At the r²SCAN level, CeAgCd (P63/mmc) shows a ΔE_f of -0.31 eV atom⁻¹.
According to r2SCAN+rVV10, Bi2MgTe4 (0001) (No. 166) has a semi-local DFT electron affinity (EA) of 4.09 eV and a semilocal IP of 4.95 eV.
At the r²SCAN level, the (013) surface of ZrTiIr (Imma) shows an E_vac − E_F of 3.88 eV.
At the HSE06+D3 level, ordered As2Se0.75S2.25 (No. 2) shows a computed band gap E_g of 1.52 eV.
According to r²SCAN, a neutral vacant oxygen site (Va_O) in zinc orthovanadate (No. 64) has a change in net spin moment caused by a single vacancy of 0.00 Bohr magnetons.
According to r²SCAN, FeB2O4 (No. 15) has a magnetic moment per atom of 0.00 μ_B/atom.
According to r2SCAN+rVV10, TlYSe2 (No. 166) has a magnetic moment per atom of 0.00 μ_B/atom.
According to r²SCAN, Ti3Sn7O20 (110) (No. 65) has an E_surf of 1.29 J/m^2.
According to r2SCAN+rVV10, Ba2GeTe2Se2 (No. 11) has a ρ of 5.32 g/cm³, an energy relative to competing phases of -10 meV atom⁻¹ and an atomisation energy per atom of 4.14 eV atom⁻¹.
According to r²SCAN, AgIn3As2Te2 (No. 115) has a ρ of 5.71 g/cm³, an energy relative to competing phases of 11 meV atom⁻¹ and an atomisation energy per atom of 2.91 eV atom⁻¹.
At the a learned potential, harmonic, on a structure that the potential relaxed and DFT didn't level, Ag2CdSiO4 (No. 82) shows a MLIP-predicted lowest ω_opt(Γ) (< 0 if imaginary) of 43 cm^-1, a highest Γ-point phonon frequency without LO-TO splitting (machine-learning potential) of 874 cm^-1, a MLIP-predicted frequency of the softest cell-doubling mode (negative for an unstable mode) of -100 cm^-1, a most negative phonon frequency (MLIP, 0 if no imaginary modes) of -100 cm^-1 and a MLIP maximum phonon frequency of 932 cm^-1.
According to r²SCAN, Y15MoAu16 (No. 225) has a magnetic moment per atom of 0.08 μ_B/atom.
At the r²SCAN level, MoCoB (210) (No. 62) shows a r2SCAN molecular adsorption energy of H2O of -0.97 eV.
At the r2SCAN+rVV10 level, Hf2Cr2C3 (31-1) (No. 12) shows an E_surf of 2.21 J/m^2.
At the r²SCAN level, a dilute Ag dopant in Pd2B (No. 58) shows an enthalpy of solution of Ag of 0.87 eV, a silver solution energy E_sol at saturation of 0.87 eV, a change in supercell volume due to one Ag atom of 2.4 Å³ and a binding energy between a vacancy and a solute Ag atom of 0.51 eV.
At the HSE06 level, HfZr3N (Pmn21) shows a computed band gap E_g of 0.00 eV.